DFT results

CaAsP₂ (space group P1̄) by PET-OMAD-S (machine-learned potential) (remark: without LO-TO splitting) => highest phonon wavenumber at q = 0 (without LO–TO splitting) 441 1/cm
Zn₅Hf₃ (space group Pmmm) by SevenNet-l3i5 (machine-learned potential) (remark: without LO-TO splitting) => highest phonon wavenumber at q = 0 (without LO–TO splitting) 175 1/cm